CdS₂Zn (P4/mmm), superlattice, 1/1 stacking | DFT-PBEsol | density of states within about 0.4 eV of the Fermi energy: 0.227 states/eV per atom
As₂Mo (C2/m) | mBEEF | density of states within about 0.4 eV of the Fermi energy: 0.360 states/eV per atom
C₂NbW (Pmm2), superlattice, 1/1 stacking | SCAN | theoretical bandgap energy: 0.00 eV
NbS₂ (R3̄m) | GFN1-xTB (tight binding) | density of states within about 0.4 eV of the Fermi energy: 0.905 states/eV per atom
Eu₂FHLi₂Te₂ (P2₁/m), superlattice, 2/2 stacking | DFT-PBEsol | Debye temperature derived from elastic moduli: 253.3 K
LiS₂Sc (P3m1) | vdW-DF2 | electron effective mass m*: 0.87 m0
CoInMgPt (P4/mmm), superlattice, 1/1 stacking | LAK | density of states within about 0.4 eV of the Fermi energy: 0.449 states/eV per atom
LuS₈Ta₂Y (P2/m), superlattice, 2/2 stacking | rVV10 | mean atomic volume: 23.0 Å3/atom
LaLuO₈V₂ (I4̄m2), superlattice, 1/1 stacking | PET-MAD-S 1.6 (machine-learned potential) | mean atomic volume: 13.9 Å3/atom
TiCl2Br2 (P2/c) | HSE06+D3 (remark: doubtful: two programs disagree under rev-vdW-DF2) | unit cell dimension b: 7.922 Å
Br₂Ge (P3̄m1) | r²SCAN50 | theoretical bandgap energy: 5.17 eV
CoNiTa₄ (Cmme), superlattice, 1/1 stacking | DFT-HSE06 (remark: doubtful: it includes the strain energy of another functional's geometry) | formation energy per atom: -0.14 eV atom⁻¹